WC run on SnTiC2 (R-3m), under 1.5 GPa finished: density of states N(E) averaged over approximately EF ± 0.2 eV = 0.211 states/eV per atom, avg. Fermi velocity vF = 5.118 10⁵ m/s